When a Ti–O defect pair (Ti(Zr)–O(i)) in monoclinic zirconia (charge +1, spin 1/2, about C1 symmetry, nucleus: Zr with 8 O at 2.10 to 2.37 Å, 2.2 Å from the atom with the most spin) is calculated with PBEsol on HSE06 geometries (remark: the isotropic part is numerically unsure by about 3 MHz; the isotropic part lacks core polarization), the isotropic hyperfine parameter a for zirconium-91 is 6.83 MHz.